| crystal | space group | system | method | remark | result |
|---|---|---|---|---|---|
| cubic Cr-Co-Ga compound Cr2CoGa | Fm-3m, #225 | - | SevenNet-l3i5 (machine-learned potential) | - | average volume per atom 12.4 Å³/atom |
| rhombohedral ordered RuGe0.75Si0.25 | R3, #146 | - | SCAN | doubtful: the gap is so narrow that the bands may be inverted | effective mass of electrons 1.33 m0 |
| tetragonal ordered Mg0.8Zn0.2O | I4/mmm, #139 | - | PW91 | - | effective mass of electrons 0.34 m0 |
| delta-WN | P-6m2 | +1.8% shear strain between [11-20] and [0001] | GGA-PBE | - | electronic DOS in a window of about ±0.2 eV centered on the Fermi energy 0.517 states/eV per atom; average electron speed at the Fermi level 6.989 10⁵ m/s; strain-induced change in total energy 1.040 meV atom⁻¹; τ 1.847 GPa |